{"formula": "amorphous InGaZnO₄ generated with a cooling rate of 270 K/ps", "case": "In atom (bonded to 5 O and 1 H; to 6 O without the defect; 2.11 Å from the defect) at an O vacancy holding one H (charge +1; as H on metal; the missing O was bonded to 2 In and 2 Zn; nearest metals Zn at 2.0 Å, Zn at 2.0 Å, In at 2.1 Å, Zn at 3.2 Å and Ga at 3.3 Å)", "xc": "r2SCAN meta-GGA", "remark": "not checked against measurements; a learned potential made the glass; includes a lasting rearrangement of the glass; without the cell's charged background, about 0.2 eV higher per unit of positive charge; with the core hole its sign may differ", "In 1s binding energy shift without final-state effects, relative to the In average in the defect-free film [eV]": 0.39, "change in the atom's initial-state In 1s binding energy on introducing the defect [eV]": 0.47}